Crystal; Space group; System; Method; Remark; Result
Ag2RuSc3; P4/mmm; neutral V(Ru), vs. pure elements, 24 atoms/cell; r²SCAN+rVV10; -; defect formation energy 2.26 eV
SSe2Zn3; Cc; (010)-oriented surface, 17.6 Å thick film; r2SCAN meta-GGA; -; calculated lowest direct bandgap 2.313 eV
Ag2Al2SSe3; C2; (100)-oriented surface, 5.4 Å thick film; SCAN; doubtful: it includes the strain energy of another functional's geometry; surface energy γ 0.83 J/m²
Sn2Si3; I-4m2; -; PBE0-1/3; -; "calculated widest gap in the density of states around EF 1.591 eV; calculated E_gap (HOMO-LUMO) 1.591 eV"
In2La6N; -; thin (111)-oriented layer, approximately 12 Å thick, indexed in the ordered unit cell, with Fe on the outermost In sites; vdW-DF; -; "near-Fermi-level density of states (DOS, window half-width ≈ 0.2 eV) 1.625 states/eV per atom; spin polarization near the Fermi level -20.24 %; highest spin moment of any atom 2.704 Bohr magnetons"
Hf4N7Zr3; C2/m; neutral V(Hf) (site 2 of 2), vs. pure elements, 42 atoms/cell; SevenNet-0 (machine-learned potential); -; defect formation energy 3.01 eV
Fe2Pt3; Fdd2; (100)-oriented surface, 9.2 Å thick film; r2SCAN meta-GGA; -; total magnetic moment per atom 1.55 μ_B/atom
CdMgTe5Zn3; R3m; (11-20)-oriented surface, 4.4 Å thick film; vdW-DF2; doubtful: it includes the strain energy of another functional's geometry; surface energy γ 0.22 J/m²